Computed values

- cubic Zn₈TeSe₇ (F-43m, cubic), at T = 600 K: r²SCAN ω at 50% κph accumulation 40 cm^-1, ω at 90% κph accumulation 95 cm^-1
- RhSbO4 (P21/c), at 300 K: r²SCAN ω at 50% κph accumulation 111 cm^-1, ω at 90% κph accumulation 226 cm^-1
- cubic Al₃K₄Si₃O₁₂Cl (P-43n, cubic), at T = 300 K: r²SCAN ω at 50% κph accumulation 50 cm^-1, ω at 90% κph accumulation 384 cm^-1
- orthorhombic Ca₂BN₂Cl (Pnma, orthorhombic), at T = 600 K: r²SCAN ω at 50% κph accumulation 78 cm^-1, ω at 90% κph accumulation 206 cm^-1